We ran PBEsol on HSE06 geometries on a gold atom occupying a zirconium lattice site (AuZr) in m-ZrO2 (charge -2, spin 1/2, about C1 symmetry, nucleus: Au with 4 O at 2.06 to 2.22 Å, part of the defect and with the most spin) and found that its Voronoi spin population of the atom is 0.475 electrons.
When a nickel atom occupying a titanium lattice site (NiTi) in rutile TiO2 in P4_2/mnm, #136 (charge +1, spin 1/2, about C1 symmetry, nucleus: Ti with 6 O at 1.82 to 2.24 Å, 2.24 Å from the atom with the most spin) is calculated with PBEsol on HSE06 geometries (remark: this charge is never the stable one; the ground state is unsure), the Voronoi spin population of the atom is -0.013 electrons.
We ran r2SCAN on HSE06 geometries on Zn on Ga's site next to Zn on Ga's site in zinc-blende GaP in F-43m (charge -1, spin 1/2, about C2v symmetry, nucleus: P with 4 Ga at 2.35 to 2.37 Å, 3.84 Å from the atom with the most spin, mean of 4 alike) (remark: probably depends on the cell's size) and found that its Voronoi spin population of the atom is 0.018 electrons.
When Se on Si's site next to interstitial Ni in diamond cubic Si in Fd-3m (charge +1, spin 1/2, about Cs symmetry, nucleus: Se with 1 Ni at 2.43 Å and 4 Si at 2.46 to 2.68 Å, part of the defect, 2.49 Å from the atom with the most spin) is calculated with DD-PBE0 on HSE06 geometries (remark: probably depends on the cell's size), the Voronoi spin population of the atom is 0.049 electrons.
We ran r2SCAN on HSE06 geometries on the complex formed by an indium atom occupying a tin lattice site and an indium atom occupying a tin lattice site (InSn–InSn) in rutile SnO2 in P4_2/mnm, #136 (charge +1, spin 3/2, about C1 symmetry, nucleus: Sn with 6 O at 2.01 to 2.16 Å, 5.17 Å from the atom with the most spin) (remark: a lower, rearranged state exists; a state with opposed spins is lower; the ground state is unsure) and found that its Voronoi spin population of the atom is -0.007 electrons.
When Pd on C's site in C in Fd-3m (charge 0, spin 1, about C3v symmetry, nucleus: C with 4 C at 1.52 to 1.55 Å, 3.93 Å from the atom with the most spin, mean of 6 alike) is calculated with r2SCAN on HSE06 geometries, the Voronoi spin population of the atom is 0.032 electrons.
We ran HSE06 on the complex formed by a zirconium atom occupying a silicon lattice site and a fluorine atom occupying an oxygen lattice site (ZrSi–FO) in alpha-quartz SiO2 (charge 0, spin 1/2, about C1 symmetry, nucleus: F with 1 Si at 1.69 Å and 1 Zr at 2.24 Å, part of the defect, 2.24 Å from the atom with the most spin) (remark: this charge is never the stable one) and found that its Voronoi spin population of the atom is 0.105 electrons, its s-orbital spin population in the atom's PAW sphere is 0.005 electrons and its p-orbital spin population in the atom's PAW sphere is 0.047 electrons.
When the complex formed by a zirconium atom occupying a hafnium lattice site and a fluorine atom occupying an oxygen lattice site (ZrHf–FO) in ferroelectric orthorhombic HfO2 (charge 0, spin 1/2, on the O site with 3 Hf at a mean 2.10 Å, about C1 symmetry, nucleus: Hf with 7 O at 2.04 to 2.26 Å, 3.48 Å from the atom with the most spin) is calculated with PBEsol on HSE06 geometries (remark: the electron may be partly the host's own), the Voronoi spin population of the atom is 0.010 electrons.